Calculated properties

Crystal; Symmetry; System; Theory; Remark; Result
SrGaSbO; P63mc; -; r2SCAN; -; net magnetization 0.00 μ_B/atom
RbNaBr2; Fd-3m; -; r²SCAN+rVV10; without LO-TO splitting; maximum zone-center phonon frequency (no LO-TO splitting) 157 cm^-1
Mg2VN3; Cmc21; -; r2SCAN; -; net magnetization 0.00 μ_B/atom
CsK3Au3; #176; -; r²SCAN, for the best-conducting or the mean polarisation; above a zero of ε1 at 0.57 eV that is too damped to count; first plasmon energy E_p (best-conducting or mean polarisation) 5.03 eV
Ir2Te3; #60; temperature: 300; Boltzmann equation in PET-MAD, on a structure that the potential relaxed and DFT didn't; -; "directionally averaged lattice contribution to the thermal conductivity at room temperature (MLFF + BTE) 10.23 W/m-K; κ_ph at room temperature along the most thermally conductive direction, from the BTE using a machine learning potential (MLP) 11.70 W/m-K; LTC in the most thermally resistive direction at room temperature from the phonon Boltzmann equation with MLIP force constants 8.64 W/m-K; ratio of maximum to minimum directional lattice thermal conductivity at room temperature from the Boltzmann transport equation with a machine learning interatomic potential 1.36; κ_L,avg (300 K, isotopically pure, BTE, MLIP) 10.49 W/m-K; average phonon linewidth-to-frequency ratio at room temperature from the Boltzmann transport equation with a machine-learned interatomic potential 0.3 %"
HfWB4; #71; wavelength: 633, thickness: 10; PBEsol; -; "plasma energy (minimum over polarisation directions) 5.74 eV; second-largest principal plasma energy ħω_p as a fraction of the largest 0.99; R(633 nm) 71 %; plasmonic FOM (−Re ε/Im ε) at 633 nm 0.64; lightness L* 87; CIELAB red–green component -1"
Ga4P3SCl; #62; -; r²SCAN+D4; -; "smallest separation ΔE_min to the next band for near-edge hole states 0.00 eV; hole effective mass in the lightest direction 0.14 m_e; splitting between the top two valence bands at the VBM 0.00 eV; mean in-plane effective mass of holes m_h* 0.22 m_e; abs(E_c↑ − E_c↓) 0.00 eV; absolute VBM offset between spin channels 0.00 eV"
Ba2RhO4; #139; -; PBEsol; -; V/N 14.8 Å3/atom